substitutional As at the Si site 3.4 Å below the Si/Ti-terminated TiSi(210) surface, axes b < c < a | r²SCAN+rVV10 on rescaled rev-vdW-DF2 geometries (remark: the same calculation in rev-vdW-DF2 missed its lab check on pure metals) | ΔE_sub (As from AsH3(g) − 3/2 H2(g), Si to Si(s)) -0.44 eV | energy of the impurity at this site relative to the same kind of site 5.0 Å deep (negative means more stable here) -0.01 eV
amorphous InGaZnO4 of low density (4.75 g/cm³), O atom (bonded to 1 Ga and 2 Zn; 3.75 Å from the defect) at an O vacancy (charge +2; the missing O was bonded to 1 In, 1 Ga and 1 Zn; nearest metals In at 2.3 Å, Zn at 2.4 Å, Ga at 2.7 Å, Zn at 2.9 Å and Zn at 3.5 Å) | DFT-r2SCAN (remark: not checked against measurements; a learned potential made the glass; includes a lasting rearrangement of the glass; without the cell's charged background, about 0.2 eV higher per unit of positive charge; with the core hole its sign may differ) | ΔEB(O 1s, initial state) with respect to the pristine-film O average 0.10 eV | O 1s binding energy shift in the initial-state approximation, relative to the same atom without the defect -0.03 eV
a-InGaO (In:Ga = 1:2), O atom (bonded to 1 In and 2 Ga at 1.81 to 2.07 Å), defect-free, quenched sample 2 | DFT-r2SCAN (remark: such values missed their lab check; a learned potential made the glass; the sign means little, as η is near 1) | ¹⁷O quadrupole coupling constant (C_Q) 5.07 MHz | EFG asymmetry parameter η 0.95
a-GaZnO (Ga:Zn = 5:1), Ga atom (neighbours O at 1.81, 1.86 and 1.87 Å; H at 1.65 Å; nearest metal Ga at 2.72 Å; 1.65 Å from the defect) at an O vacancy holding one H (charge 0; as H on metal; the missing O was bonded to 2 Ga and 1 Zn; nearest metals Ga at 1.8 Å, Zn at 2.0 Å, Ga at 2.2 Å, Ga at 2.6 Å and Ga at 2.8 Å) | HSE06 on r²SCAN geometries (remark: not checked against measurements; a learned potential made the glass; this method's Ga and In couplings were 30 to 70% too small in two measured radicals; the isotropic part lacks core polarization; this form is never the stable one in HSE06) | a_iso for ⁶⁹Ga 64.7 MHz | principal value of A(⁶⁹Ga) with the smallest magnitude 50.8 MHz | principal ⁶⁹Ga hyperfine coupling constant of intermediate magnitude 52.6 MHz | principal ⁶⁹Ga hyperfine coupling constant of largest magnitude 90.7 MHz